DFT results

OsKO3 (No. 148) by DFT-r2SCAN => bulk modulus 84 GPa
Ru2Fe2Li2O9 (No. 60) by DFT-r2SCAN => bulk modulus 165 GPa
WTaO5 (No. 14) by r2SCAN+U => bulk modulus 136 GPa
FeMoO4 (ferrous molybdate) (No. 2) by r2SCAN+U => bulk modulus 213 GPa
InS (indium(II) sulfide) (No. 58) by DFT-r2SCAN => bulk modulus 27 GPa
CrWZr2B2N2 (No. 38), spin-unpolarized by DFT-r2SCAN => bulk modulus 291 GPa
Hf3ZrCrFeAl6 (P3m1) by DFT-r2SCAN => bulk modulus 124 GPa
Rb3BaNi2Ir2O12 (R3m) by DFT-r2SCAN => bulk modulus 92 GPa
V3Ca4O7 (No. 71) by r2SCAN+U => bulk modulus 124 GPa
CoYGe (No. 189) by DFT-r2SCAN => bulk modulus 96 GPa
Cu2SnS3 (dicopper tin trisulfide) (No. 9) by r2SCAN+rVV10 => bulk modulus 78 GPa
CaMg2P2 (P-3m1) by DFT-r2SCAN => bulk modulus 61 GPa
InY2Li3F12 (No. 13) by DFT-r2SCAN => bulk modulus 69 GPa
spinel zinc aluminum selenide by DFT-r2SCAN => bulk modulus 76 GPa; vs measured: ZnAl2Se4 (defect chalcopyrite, I-4): bulk modulus 43.7 GPa (second-order Birch-Murnaghan fit, high-pressure X-ray diffraction)
ZnCO3·5H2O (No. 14) by r2SCAN+rVV10 => bulk modulus 40 GPa
Al3SiBC4 (No. 160) by DFT-r2SCAN => bulk modulus 170 GPa
G-phase Co16Ti6Si7 by DFT-r2SCAN => bulk modulus 200 GPa
Mn2SiO4 (dimanganese silicate) (No. 148) by r2SCAN+U => bulk modulus 109 GPa; vs measured: Mn2SiO4 (olivine, Pnma): bulk modulus 128 GPa (single crystal, 298 K, adiabatic)
Sr2Sn (Pnma) by DFT-r2SCAN => bulk modulus 27 GPa
AlCrV (No. 107) by DFT-r2SCAN => bulk modulus 120 GPa
GaTi4B6 (No. 187) by DFT-r2SCAN => bulk modulus 209 GPa
Au2Bi2YEuCeCaO12 (No. 1) by DFT-r2SCAN => bulk modulus 103 GPa
Fe4ErSi2 (No. 58) by DFT-r2SCAN => bulk modulus 141 GPa
Fe4LuSi2 (No. 58) by DFT-r2SCAN => bulk modulus 136 GPa
Pd5CoVMg (No. 123) by DFT-PBEsol => bulk modulus 177 GPa
Ti2CaO4 (No. 62) by r2SCAN+U => bulk modulus 171 GPa
Mn2W3C (No. 213) by DFT-r2SCAN => bulk modulus 243 GPa
ZrNbO4 (C2/c) by DFT-r2SCAN => bulk modulus 208 GPa
Be3N2 (R-3c) by DFT-r2SCAN => bulk modulus 221 GPa
Cu7O4(AsO4)2 (P-1) by DFT-r2SCAN => bulk modulus 125 GPa
TcTa2O7 (No. 119) by DFT-r2SCAN => bulk modulus 223 GPa
IrScH3 (No. 63) by DFT-r2SCAN => bulk modulus 130 GPa